{"formula": "Ti3Si5C8", "sg": "P3m1, trigonal", "xc": "r²SCAN", "formation energy [eV/atom]": -0.26}